Simulation summary

Mg14VZn [Amm2]
functional: DFT (r2SCAN)
E<sub>f</sub>: 0.04 eV/atom

GdScGe2O7 [C2]
functional: DFT (r2SCAN)
E<sub>f</sub>: -2.77 eV/atom

Y<sub>4</sub>Ni<sub>3</sub>Zn [Pmm2]
functional: DFT (r2SCAN)
E<sub>f</sub>: -0.36 eV/atom

Ba<sub>3</sub>PbV<sub>4</sub>O<sub>14</sub> [P-1]
functional: DFT (r2SCAN)
E<sub>f</sub>: -2.84 eV/atom